DFT results

compound	symmetry	case	method	surface energy per unit area [J m-2]
SrNiCo2O6	Cmcm	(001) face, non-spin-polarized	r2SCAN+U	1.3